First-principles data

crystal & symmetry & case & theory & remark & result & observed \\
\hline
MgTe9 & C2 & - & HSE06 hybrid DFT & - & calculated bandgap 1.13 eV & - \\
BaSr3CdZn3Sn19 & R3m & - & r2SCAN+rVV10 & - & compression modulus 45 GPa & - \\
ZnSi2As2Te2 & P-421m & (101) surface & r2SCAN meta-GGA & - & surface energy σ 0.41 J/m2 & - \\
CdAlSiAs3 & P21 & (101) surface & r2SCAN meta-GGA & - & surface energy σ 0.56 J/m2 & - \\
Cu3TaTe4 & I-4c2 & - & r2SCAN meta-GGA & - & theoretical density 6.73 g/cc; energy above the lowest-energy combination of other phases 75 meV atom⁻¹; atomisation energy per atom 3.83 eV per atom & - \\
Zr2Ta2O9 & P2/m & - & HSE06 hybrid DFT & - & calculated direct gap Eg^dir 4.96 eV; calculated electronic band gap Eg with SOC included 4.19 eV & - \\
CuAuGaAlTe4 & I-4 & - & r2SCAN meta-GGA & - & net magnetization 0.00 μB per atom & - \\
FeCo5Ga4 & P4/mmm & - & r2SCAN meta-GGA & - & net magnetization 0.50 μB per atom & - \\
GaBP2 & I-42d & temperature: 300 & Boltzmann equation in the hybrid HSE06 & - & HSE06 lattice thermal conductivity κ_lat at 300 K, averaged over x, y and z 75.0 W m⁻¹ K⁻¹; lattice thermal conductivity along the least conductive direction at 300 K (BTE, HSE06) 69.12 W m⁻¹ K⁻¹; HSE06 Boltzmann-transport lattice thermal conductivity anisotropy (highest/lowest direction) at 300 K 1.12; mode-averaged relative phonon linewidth ⟨Γ/ω⟩ (HSE06 + BTE, 300 K) 0.30 %; κC/(κP + κC) at 300 K (phonon BTE, HSE06) 0.00 % & - \\
Cs2Cl & P4/nmm & - & vdW-DF3-opt2 & - & atomic volume 59.3 Å^3/atom & - \\
LiAg3 (112) & I4/mmm & - & r2SCAN meta-GGA & - & WF 4.01 eV & - \\
Li2Sr2N & R-3m & - & vdW-DF3-opt2 & - & theoretical density 2.51 g/cc; energy above the lowest-energy combination of other phases 65 meV atom⁻¹; density of states at the Fermi energy 0.36 per eV per atom & - \\
LuSn3 & Cmcm & - & r2SCAN meta-GGA & - & compression modulus 64 GPa & - \\
Pd5Ag3Au4 & P-4m2 & - & r2SCAN meta-GGA & - & E_f -0.12 eV per atom & - \\
Ca6CeO8 & Fm-3m & - & HSE06 hybrid DFT & - & net magnetization 0.00 μB per atom & - \\
HfP2O6 & Pa-3 & - & HSE06 hybrid DFT & - & calculated bandgap 6.50 eV & - \\
Ca5As3 & P6_3/mcm & - & r2SCAN meta-GGA & - & T_vis (daylight, 10 nm thick film) 50 %; −Re(ε)/Im(ε) at a wavelength of 555 nm 0.00; reflectivity at 555 nm 33 %; polarization contrast in reflectance at 555 nm 1 points & - \\
calcium metaborate(I) & - & - & PBE0 & - & calculated bandgap 7.78 eV & - \\
In3Ga3As2P4 & I-42d & - & r2SCAN meta-GGA & - & atomic volume 23.7 Å^3/atom & - \\
Fe2Ni & Cmcm & - & r2SCAN meta-GGA & - & net magnetization 2.19 μB per atom & - \\
wulfenite (lead(II) molybdate) & I4_1/a & temperature: 900, bands: hse06, carriers: electrons, doping: 19 & strained cells' stresses (r2SCAN+U) & - & input longitudinal modulus for the AMSET calculation 110 GPa & - \\
bismuth orthoniobate (BiNbO4) & P2/c & (11-1) facet & r2SCAN meta-GGA & - & surface energy σ 0.44 J/m2 & - \\
Sr2PtInGaAs3 (10-13) & P3m1 & - & r2SCAN meta-GGA & - & surface energy σ 0.76 J/m2 & - \\
InSiAs & Imm2 & - & HSE06 hybrid DFT & - & calculated bandgap 1.17 eV & - \\
Cs5Ta2Nb3O10F10 & Cm & - & r2SCAN meta-GGA & - & static dielectric constant 24.7 & - \\
scandium orthoaluminate (ScAlO3) & C2/m & - & HSE06 hybrid DFT & with a line 90% as strong at 646 cm⁻¹ & HSE06 frequency of the strongest IR mode 453 cm⁻¹ & - \\
copper(II) tungstate (CuWO4) & P2_1/c & - & r2SCAN+U & - & theoretical density 5.80 g/cc; energy above the lowest-energy combination of other phases 71 meV atom⁻¹ & CuWO4 (P-1): density 7.5 g/cm³ (298 K) \\
sodium tantalum oxide (NaTaO3) & R-3c & (01-18) facet & r2SCAN meta-GGA & - & IP 7.16 eV & - \\
MgZnTe2 & P-4m2 & (112) surface & r2SCAN+rVV10 & - & IP 5.75 eV & - \\
OsTe2 & Pnnm & - & r2SCAN+rVV10 & - & shear modulus G 87 GPa; modulus of elasticity in tension 215 GPa & - \\
MgB12C2 & Imma & - & r2SCAN meta-GGA & - & E_f -0.19 eV per atom & - \\
Al4SnTe4 (210) & Pa-3 & - & r2SCAN meta-GGA & - & surface energy σ 0.47 J/m2 & - \\